DFT results

one H sitting in an O vacancy of amorphous In-Zn oxide having In:Zn = 2:1 (site-averaged) was studied in HSE06 hybrid DFT (remark: a learned potential made the glass; not checked against measurements; in r2SCAN it would probably ionise first at some sites), where its lowest E_b, metal-bound H → OH, single hop, charge +1 equals 1.20 eV and its lowest E_m for one H jump from metal to metal, charge +1 equals 1.23 eV.
amorphous indium gallium zinc oxide (In:Ga:Zn = 2:3:1 in atomic ratio) with interstitial hydrogen (site-averaged) was studied in r2SCAN meta-GGA (remark: a learned potential made the glass; not checked against measurements; in r2SCAN it would probably ionise first at some sites), where its lowest E_m for one H jump from metal to metal, charge -1 equals 0.92 eV.
Within HSE06 (relaxed in HSE06), a V_O filled by two H in amorphous In-Ga-O, In:Ga = 1:1 (site-averaged) (remark: a learned potential made the glass; not checked against measurements; a larger cell would probably lower r2SCAN's barrier at some sites) is found to have a minimum activation barrier for one-step recombination of two metal-bound H into H₂ at charge 0 of 1.49 eV.
Within HSE06 hybrid DFT, an O vacancy in amorphous In-Ga-Zn oxide (In:Ga:Zn = 1:1:2) (mean over 3 sites with 1 Ga + 2 Zn around the O site) (remark: a learned potential made the glass; not checked against measurements) is found to have a minimum activation energy for a single vacancy jump, charge state +2 of 0.84 eV.
Within DD-PBE0, interstitial H in amorphous In-Ga-Zn oxide (In:Ga:Zn = 5:1:6) (mean over sites) (remark: a learned potential made the glass; not checked against measurements; in r2SCAN it would probably ionise first at some sites) is found to have a lowest E_m for one H jump from metal to metal, charge -1 of 0.80 eV.
two H atoms trapped in an O vacancy in low-density amorphous InGaZnO₄ (ρ = 5.53 g/cm³) (site-averaged) was studied in HISS (remark: a learned potential made the glass; not checked against measurements), where its lowest E_m for one H jump from metal to metal, charge 0 equals 0.87 eV, its minimum activation barrier for one-step recombination of two metal-bound H into H₂ at charge 0 equals 1.74 eV and its metal-to-oxygen transfer barrier for one of two metal-bound H (lowest single hop, giving M–H and OH, charge state 0) equals 1.97 eV.
Within HSE06 hybrid DFT, amorphous indium gallium zinc oxide (In:Ga:Zn = 1:3:6 in atomic ratio) with interstitial hydrogen (mean over 8 sites with 3 Zn around the hydroxyl's O) (remark: a learned potential made the glass; not checked against measurements) is found to have a lowest single-hop barrier, charge +1, proton hopping to another O of 0.77 eV.
Within HSE06 (relaxed in HSE06), amorphous indium gallium zinc oxide (In:Ga:Zn = 2:1:2 in atomic ratio) with interstitial hydrogen (site-averaged) (remark: a learned potential made the glass; not checked against measurements) is found to have a lowest single-hop barrier, charge +1, proton hopping to another O of 0.79 eV.
oxygen vacancy in amorphous gallium–zinc oxide (Ga:Zn atomic ratio 1:2) (site-averaged) was studied in DD-PBE0 (remark: a learned potential made the glass; not checked against measurements; in r2SCAN it would probably ionise first at most sites; a larger cell would probably lower r2SCAN's barrier at some sites), where its minimum activation energy for a single vacancy jump, charge state 0 equals 1.69 eV.
Within HISS, interstitial H in amorphous In-Ga oxide (In:Ga = 2:1) (mean over sites) (remark: a learned potential made the glass; not checked against measurements; only 12 of 32 sites gave a value; in r2SCAN it would probably ionise first at some sites; a larger cell would probably lower r2SCAN's barrier at most sites) is found to have a lowest E_b, metal-bound H → OH, single hop, charge -1 of 1.49 eV.
interstitial H in amorphous In-Zn oxide (In:Zn = 5:1) (mean over sites) was studied in DD-PBE0 (remark: a learned potential made the glass; not checked against measurements), where its lowest single-hop barrier, charge +1, proton hopping to another O equals 0.68 eV.
Within HSE06 hybrid DFT, interstitial H in amorphous In-Ga-Zn oxide (In:Ga:Zn = 1:1:4) (mean over 3 sites with 1 In + 1 Zn around the hydroxyl's O) (remark: a learned potential made the glass; not checked against measurements) is found to have a lowest single-hop barrier, charge +1, proton hopping to another O of 0.70 eV.
Within HSE06 hybrid DFT, two H trapped at one O vacancy in amorphous In–Ga–Zn–O with an In:Ga:Zn cation ratio of 4:2:3 (site-averaged) (remark: a learned potential made the glass; not checked against measurements; in r2SCAN it would probably ionise first at some sites; a larger cell would probably lower r2SCAN's barrier at most sites) is found to have a minimum activation barrier for one-step recombination of two metal-bound H into H₂ at charge 0 of 1.46 eV.
Within HSE06 hybrid DFT, one H sitting in an O vacancy of amorphous In-Ga oxide having In:Ga = 1:2 (average over 4 sites with 3 Ga around the site) (remark: a learned potential made the glass; not checked against measurements) is found to have a lowest E_m for one H jump from metal to metal, charge +1 of 1.96 eV.
a V_O filled by two H in amorphous Ga-Zn-O, Ga:Zn = 1:1 (site-averaged) was studied in HSE06 (relaxed in HSE06) (remark: a learned potential made the glass; not checked against measurements), where its lowest E_m for one H jump from metal to metal, charge 0 equals 1.03 eV, its minimum activation barrier for one-step recombination of two metal-bound H into H₂ at charge 0 equals 1.44 eV and its metal-to-oxygen transfer barrier for one of two metal-bound H (lowest single hop, giving M–H and OH, charge state 0) equals 1.57 eV.
amorphous indium gallium zinc oxide (In:Ga:Zn = 3:2:1 in atomic ratio) with interstitial hydrogen (site-averaged) was studied in HSE06 (relaxed in HSE06) (remark: a learned potential made the glass; not checked against measurements; only 14 of 32 sites gave a value; in r2SCAN it would probably ionise first at some sites; a larger cell would probably lower r2SCAN's barrier at some sites), where its lowest E_b, metal-bound H → OH, single hop, charge -1 equals 0.93 eV.
one H sitting in an O vacancy of amorphous Ga-Zn oxide having Ga:Zn = 1:5 (average over 4 sites with 4 Zn around the site) was studied in HSE06 hybrid DFT (remark: a learned potential made the glass; not checked against measurements), where its lowest E_m for one H jump from metal to metal, charge +1 equals 1.43 eV.
an O vacancy holding one H in amorphous In-Zn oxide (In:Zn = 1:3) (mean over sites) was studied in r2SCAN meta-GGA (remark: a learned potential made the glass; not checked against measurements; in r2SCAN it would probably ionise first at some sites), where its lowest E_b, metal-bound H → OH, single hop, charge +1 equals 1.16 eV.
Within HSE06 hybrid DFT, an O vacancy in amorphous Ga-Zn oxide (Ga:Zn = 5:1) (mean over 17 sites with 3 Ga around the O site) (remark: a learned potential made the glass; not checked against measurements) is found to have a minimum activation energy for a single vacancy jump, charge state +2 of 0.67 eV.
V_O in a-In-Ga-Zn-O (In:Ga:Zn = 1:4:1) (site-averaged) was studied in HISS (remark: a learned potential made the glass; not checked against measurements), where its minimum activation energy for a single vacancy jump, charge state +2 equals 0.82 eV.
Within HSE06 hybrid DFT, interstitial H in non-crystalline In-Ga oxide of metal ratio In:Ga = 3:1 (site-averaged) (remark: a learned potential made the glass; not checked against measurements) is found to have a lowest single-hop barrier, charge +1, proton hopping to another O of 0.56 eV.
Within r2SCAN meta-GGA, one H sitting in an O vacancy of amorphous In-Zn oxide having In:Zn = 1:1 (site-averaged) (remark: a learned potential made the glass; not checked against measurements; only 9 of 21 sites gave a value; in r2SCAN it would probably ionise first at some sites) is found to have a lowest E_m for one H jump from metal to metal, charge +1 of 1.37 eV.
Within DD-PBE0, amorphous indium gallium zinc oxide (In:Ga:Zn = 2:1:3 in atomic ratio) with interstitial hydrogen (site-averaged) (remark: a learned potential made the glass; not checked against measurements; in r2SCAN it would probably ionise first at some sites) is found to have a lowest E_m for one H jump from metal to metal, charge -1 of 0.79 eV.
Within DD-PBE0, V_O in a-In-Ga-Zn-O (In:Ga:Zn = 10:1:1) (site-averaged) (remark: a learned potential made the glass; not checked against measurements) is found to have a minimum activation energy for a single vacancy jump, charge state +2 of 0.51 eV.
an O vacancy filled by one H in amorphous In₂O₃ (site-averaged) was studied in HSE06 (relaxed in HSE06) (remark: a learned potential made the glass; not checked against measurements; in r2SCAN it would probably ionise first at most sites), where its lowest E_m for one H jump from metal to metal, charge +1 equals 1.76 eV.
an O vacancy holding one H in amorphous In-Ga-Zn oxide (In:Ga:Zn = 1:3:2) (mean over 5 sites with 2 Ga + 1 Zn around the site) was studied in HSE06 hybrid DFT (remark: a learned potential made the glass; not checked against measurements), where its lowest E_b, metal-bound H → OH, single hop, charge +1 equals 1.16 eV.
Within r2SCAN meta-GGA, amorphous indium gallium zinc oxide (In:Ga:Zn = 2:2:1 in atomic ratio) with interstitial hydrogen (site-averaged) (remark: a learned potential made the glass; not checked against measurements) is found to have a lowest single-hop barrier, charge +1, proton hopping to another O of 0.67 eV.
one H sitting in an O vacancy of amorphous In-Ga oxide having In:Ga = 1:5 (site-averaged) was studied in HSE06 (relaxed in HSE06) (remark: a learned potential made the glass; not checked against measurements), where its lowest E_m for one H jump from metal to metal, charge +1 equals 1.47 eV and its lowest E_b, metal-bound H → OH, single hop, charge +1 equals 1.34 eV.
an O vacancy holding one H in amorphous In-Ga-Zn oxide (In:Ga:Zn = 3:1:1) (mean over sites) was studied in DD-PBE0 (remark: a learned potential made the glass; not checked against measurements; in r2SCAN it would probably ionise first at some sites), where its lowest E_b, metal-bound H → OH, single hop, charge +1 equals 1.17 eV and its lowest E_m for one H jump from metal to metal, charge +1 equals 1.40 eV.